{"formula": "Ga2O3 (amorphous)", "case": "Ga atom (neighbours O at 1.82, 1.88, 1.88, 1.99 and 2.18 Å; nearest metal Ga at 2.79 Å), defect-free quenched configuration #7", "xc": "HSE06 ΔSCF on r2SCAN geometries", "remark": "not checked against measurements; a learned potential made the glass", "core-level Ga 2p binding-energy shift (relative to its element's mean in the defect-free film) [eV]": -0.27}
{"formula": "amorphous In-Ga-Zn oxide (In:Ga:Zn = 2:3:1)", "case": "Ga atom (neighbours O at 1.89, 1.91, 1.94, 1.94 and 2.19 Å; nearest metal Ga at 3.05 Å), defect-free, quenched sample 5", "xc": "HSE06 ΔSCF on r2SCAN geometries", "remark": "not checked against measurements; a learned potential made the glass", "core-level Ga 2p binding-energy shift (relative to its element's mean in the defect-free film) [eV]": 0.29}